Computed values

In$_{4}$Sb [P$\bar{3}$m1] by PET-MAD-S 1.6 (machine-learned potential) → cell volume per atom 27 Å3/atom
Au$_{3}$BiIn [P3m1] by PET-OMat-S (machine-learned potential) → cell volume per atom 24 Å3/atom